At the WC level, orthorhombic W₃Nb₂ (Fmmm, No. 69) shows a N(E) within ~0.2 eV of E_F of 0.541 states/eV per atom. At the WC level, Pt2CuAl (P4/mmm) shows a N(E) within ~0.2 eV of E_F of 0.181 states/eV per atom and a mean carrier speed at the Fermi energy of 6.033 10⁵ m/s.